Calculated properties

When a S atom occupying a N lattice site neighboring a vacant N site in wurtzite GaN (charge 0, atom: N with 4 Ga at 1.90 to 1.99 Å, 3.4 Å from the defect) is calculated with r2SCAN ΔSCF (remark: such values missed their lab check), the N 1s BE shift vs. pristine crystal is -0.53 eV, the initial-state term of ΔE_B(N 1s) (defective minus perfect crystal) is -0.36 eV and the final-state contribution to the N 1s core-level shift relative to the perfect crystal is -0.17 eV. When an N atom (bonded to 1 H at 1.05 Å and 3 Si at 1.84 to 1.89 Å; bonded to the added H; 0.1 Å into the amorphous Si4O5N2 from the interface) at interstitial H (charge +1; at the interface) in a stack of Si4O5N2/Si(001) is calculated with HSE06 ΔSCF (remark: atoms' shifts narrowly missed their lab check; one small model of the interface), the N 1s core-level shift relative to the same atom in the defect-free structure is 2.40 eV. We ran PBEsol ΔSCF on r2SCAN geometries on a S atom occupying a N lattice site in beta-Si3N4 in #176 (charge +1, on the N site with 3 Si at 1.73 Å, atom: N with 3 Si at 1.69 to 1.74 Å, 2.9 Å from the defect) (remark: such values missed their lab check) and found that its N 1s XPS chemical shift vs. the equivalent site in the defect-free crystal is 0.64 eV and its N 1s BE shift referenced to the mean over N sites in the pristine host is 0.73 eV. When an N atom (bonded to 2 C and Hf) of intact adsorbed Hf(NEtMe)4 on pristine ruthenium (0001) substrate (coverage 0.63 per nm²) is calculated with r2SCAN ΔSCF on r2SCAN+rVV10 geometries (remark: not checked against measurements; the hole is probably overscreened in this small cell; a charge-transfer final state, so the main line may lie higher), the core-level N 1s binding-energy shift (relative to N bonded to 2 C and Hf in gaseous Hf(NEtMe)4, after adding the adsorbate-free surface's work function) is 0.17 eV and the final-state (screening) part of the N 1s shift (relative to N bonded to 2 C and Hf in gaseous Hf(NEtMe)4, after adding the adsorbate-free surface's work function) is -1.58 eV. When an N atom (bonded to 1 H at 1.03 Å, 2 Si at 1.90 to 1.91 Å and 1 Ga at 2.11 Å; 4.0 Å from the defect's centre; 1.4 Å into the amorphous Si3N4 from the interface at the Ga face (0001) of GaN) at a Ga dangling bond (backed by three N) (charge +1; 1.1 Å into the GaN from the interface at the Ga face (0001) of GaN) in a stack of Si3N4 on polar GaN surfaces is calculated with r2SCAN ΔSCF on HSE06 geometries (remark: atoms' shifts narrowly missed their lab check; one small model of the interface; includes this model's interface dipole), the N 1s binding energy minus its average over interior sites of the GaN without the defect is 2.15 eV. When an N atom (bonded to H and 2 Si, and to Al of the surface) of intact adsorbed SiMe3(NHSiMe3) on pristine α-Al2O3(0001) (coverage 0.73 per nm²) is calculated with HSE06 ΔSCF on r2SCAN+rVV10 geometries (remark: not checked against measurements), the core-level N 1s binding-energy shift (relative to N bonded to H and 2 Si in gaseous SiMe3(NHSiMe3)) is 1.30 eV. When a F atom occupying an O lattice site neighboring a N atom occupying an O lattice site in wurtzite ZnO in #186 (charge 0, atom: N with 4 Zn at 1.88 to 1.94 Å, part of the defect) is calculated with HSE06 ΔSCF on r2SCAN geometries (remark: such values missed their lab check), the N 1s binding energy minus that of nitrogen substituting for oxygen in charge state -1 is 0.61 eV. We ran HSE06 ΔSCF on r2SCAN+rVV10 geometries on an N atom (bonded to N and C, and to Si of the surface) of intact adsorbed benzotriazole on bare Si(100), with buckled dimers (p(2×2)) (coverage 0.85 per nm²) (remark: not checked against measurements; less sure, as electrons probably drifted into a level that the hole pulls down) and found that its core-level N 1s binding-energy shift (relative to N bonded to N and C in gaseous benzotriazole) is 0.94 eV. When an N atom (in H3NSi3; bonded to 3 Si, and to Rh of the surface) of reacted trisilylamine (split into H3NSi3 (on Rh) and 6 × H (on Rh)) on pristine rhodium (111) substrate (coverage 1.01 per nm²) is calculated with PBEsol ΔSCF on r2SCAN+rVV10 geometries (remark: not checked against measurements; other products may be lower), the XPS chemical shift of N 1s vs. N bonded to 3 Si in SiH3(NSi2H6)(g) (adsorbate-free surface work function added) is -1.46 eV. We ran HSE06 ΔSCF on r2SCAN+rVV10 geometries on an N atom (in C6H18N3Si; bonded to 2 C and Si; one of 2 alike) of the adsorbed product of the step O-H* + SiH(NMe2)3 → O-Si(NMe2)3* + H2 on OH-terminated α-cristobalite SiO2(101) bearing 4.9 single Si–OH groups per square nanometer (coverage 0.61 per nm²) (remark: not checked against measurements; the product may have lower forms) and found that its ΔBE(N 1s) vs. N bonded to 2 C and Si in SiH(NMe2)3(g) is 0.23 eV. When an N atom (bonded to N and C, and to Ir of the surface) of intact adsorbed benzotriazole on pristine iridium (111) substrate (coverage 0.98 per nm²) is calculated with PBEsol ΔSCF on r2SCAN+rVV10 geometries (remark: not checked against measurements), the core-level N 1s binding-energy shift (relative to N bonded to N and C in gaseous benzotriazole, after adding the adsorbate-free surface's work function) is -0.72 eV. When an N atom (bonded to 2 Si at 1.73 to 1.78 Å and 1 Ga at 2.01 Å; 2.7 Å from the defect's centre; 1.4 Å into the amorphous Si3N4 from the interface at the metal face (0001) of Al0.25Ga0.75N) at interstitial H (charge -1; 0.9 Å into the amorphous Si3N4 from the interface at the metal face (0001) of Al0.25Ga0.75N) in a stack of Si3N4 on polar Al0.25Ga0.75N surfaces is calculated with HSE06 ΔSCF (remark: atoms' shifts narrowly missed their lab check; one small model of the interface; a bond of the stack has broken), the N 1s core-level shift relative to the same atom in the defect-free structure is -1.87 eV. When an N atom (bonded to 3 H, and to Hf of the surface) of intact adsorbed NH3 on amorphous HfO2 with 6.7 OH per nm² (coverage 0.84 per nm²) is calculated with PBEsol ΔSCF on r2SCAN+rVV10 geometries (remark: not checked against measurements; one small patch, and a learned potential made the glass), the XPS chemical shift of N 1s vs. N bonded to 3 H in NH3(g) is -0.46 eV. We ran HSE06 ΔSCF on r2SCAN+rVV10 geometries on an N atom (in C2H6N; bonded to 2 C, and to In of the surface) of the adsorbed product of the step SiMe3(NMe2) → SiMe3* + NMe2* on clean (110) surface of InP (coverage 0.68 per nm²) (remark: not checked against measurements; the product may have lower forms) and found that its binding-energy offset of the N 1s XPS peak from that of N bonded to 2 C and one Si in gas-phase N-(trimethylsilyl)dimethylamine is -2.11 eV. When an N atom (in C8H27MoN4; bonded to H, 2 C and Mo; donating 2 H bonds to O; one of 3 alike) of reacted Mo(NMe2)4 (turned into C8H27MoN4 (with H3 from the slab, on O)) on (111) face of TiN with a full O adlayer, one-third H-capped, occupying the positions of the missing next N layer (coverage 1.08 per nm²) is calculated with r2SCAN ΔSCF on r2SCAN+rVV10 geometries (remark: not checked against measurements; an idealized termination; other products may be lower; the hole is probably overscreened in this small cell), the core-level N 1s binding-energy shift (relative to N bonded to 2 C and Mo in gaseous Mo(NMe2)4, after adding the adsorbate-free surface's work function) is 0.76 eV and the final-state (screening) part of the N 1s shift (relative to N bonded to 2 C and Mo in gaseous Mo(NMe2)4, after adding the adsorbate-free surface's work function) is -0.94 eV. We ran r2SCAN ΔSCF on r2SCAN+rVV10 geometries on an N atom (in C2H6N; bonded to 2 C, and to 2 Zr of the surface) of the adsorbed product of the step SiMe3(NMe2) → SiMe3* + NMe2* on pristine (-111) facet of m-ZrO2 (coverage 0.75 per nm²) (remark: not checked against measurements; the product may have lower forms) and found that its binding-energy offset of the N 1s XPS peak from that of N bonded to 2 C and one Si in gas-phase N-(trimethylsilyl)dimethylamine is -1.04 eV, its initial-state contribution to the N 1s core-level shift relative to N bonded to 2 C and Si in gas-phase SiMe3(NMe2) is 0.86 eV and its N 1s XPS shift, final-state part (ref. N bonded to 2 C and 1 Si in SiMe3(NMe2) gas) is -1.90 eV. We ran r2SCAN ΔSCF on r2SCAN+rVV10 geometries on an N atom (in CH3N; bonded to C, and to 3 Mo of the surface) of the adsorbed product of the step NMe2* → NMe* + CH3* (earlier: NMe2 is adsorbed alone) on pristine molybdenum (110) substrate (coverage 0.89 per nm²) (remark: not checked against measurements; the product may have lower forms) and found that its core-level N 1s binding-energy shift (relative to N bonded to H and 2 C in gaseous HNMe2, after adding the adsorbate-free surface's work function) is -2.93 eV, its initial-state part of the N 1s shift (relative to N bonded to H and 2 C in gaseous HNMe2, after adding the adsorbate-free surface's work function) is 1.51 eV and its final-state (screening) part of the N 1s shift (relative to N bonded to H and 2 C in gaseous HNMe2, after adding the adsorbate-free surface's work function) is -4.44 eV. We ran HSE06 ΔSCF on r2SCAN geometries on a N atom occupying an O lattice site neighboring a Sb atom occupying a Sn lattice site in cassiterite (SnO2) (charge 0, atom: N with 1 Sb at 1.96 Å and 2 Sn at 2.03 to 2.04 Å, part of the defect) (remark: such values missed their lab check) and found that its N 1s binding energy minus that of nitrogen substituting for oxygen in charge state -1 is 0.92 eV. When Si on B's site in BN in F-43m (charge +1, atom: N with 3 B at 1.57 Å and 1 Si at 1.68 Å, 1.7 Å from the defect) is calculated with PBEsol ΔSCF on r2SCAN geometries (remark: such values missed their lab check), the N 1s BE shift vs. pristine crystal is 1.00 eV. We ran r2SCAN ΔSCF on HSE06 geometries on an N atom (bonded to 1 H at 1.01 Å and 2 Si at 1.69 to 1.70 Å; 4.4 Å into the amorphous Si3N4 from the interface) in a stack of Si3N4/Si(001) (remark: atoms' shifts narrowly missed their lab check; one small model of the interface) and found that its N 1s binding energy shift relative to the average inside the amorphous Si3N4 is 0.23 eV. When an N atom (bonded to 2 C and Si, and to Ti of the surface; one of 2 alike) of intact adsorbed SiH2(NEt2)2 on clean C54 TiSi2(001) surface (coverage 0.64 per nm²) is calculated with r2SCAN ΔSCF on r2SCAN+rVV10 geometries (remark: not checked against measurements; the thin slab distorts; the surface is metastable, as it has a lower form; partly dissociated, with a bond stretched by over 18%), the core-level N 1s binding-energy shift (relative to N bonded to 2 C and Si in gaseous SiH2(NEt2)2, after adding the adsorbate-free surface's work function) is -1.53 eV, the initial-state part of the N 1s shift (relative to N bonded to 2 C and Si in gaseous SiH2(NEt2)2, after adding the adsorbate-free surface's work function) is 0.89 eV and the final-state (screening) part of the N 1s shift (relative to N bonded to 2 C and Si in gaseous SiH2(NEt2)2, after adding the adsorbate-free surface's work function) is -2.42 eV. When an O atom occupying a N lattice site neighboring H in an interstitial position in wurtzite AlN in #186 (charge 0, atom: N with 4 Al at 1.85 to 1.91 Å, 2.3 Å from the defect) is calculated with PBEsol ΔSCF on r2SCAN geometries (remark: such values missed their lab check), the N 1s BE shift vs. pristine crystal is -0.32 eV. When an N atom (bonded to 1 H at 1.01 Å and 3 Si at 1.77 to 2.02 Å; 2.6 Å from the defect's centre; 3.0 Å into the amorphous Si3N4 from the interface) at an N dangling bond (backed by two Si) (charge -1; 1.3 Å into the amorphous Si3N4 from the interface) in a stack of SiO2/Si3N4 interface model 2 is calculated with PBEsol ΔSCF on HSE06 geometries (remark: atoms' shifts narrowly missed their lab check; one small model of the interface), the N 1s chemical shift from the average binding energy in the bulk-like region of the amorphous Si3N4 in the absence of the defect is -0.64 eV, the initial-state term of the N 1s XPS chemical shift, measured from the mean peak position within the amorphous Si3N4 layer of the model without the defect is -0.98 eV and the final-state contribution to the N 1s core-level shift relative to the mean line inside defect-free amorphous Si3N4 is 0.34 eV. When an N atom (in C2H6N; bonded to 2 C, and to 2 La of the surface) of the adsorbed product of the step Hf(NMe2)4 → Hf(NMe2)3* + NMe2* on bare hexagonal La2O3(0001) surface (coverage 0.83 per nm²) is calculated with PBEsol ΔSCF on r2SCAN+rVV10 geometries (remark: not checked against measurements; the product may have lower forms; a little less sure, as it converged slowly), the N 1s binding energy minus that of N bonded to 2 C and one Hf in Hf(NMe2)4 gas is -1.12 eV.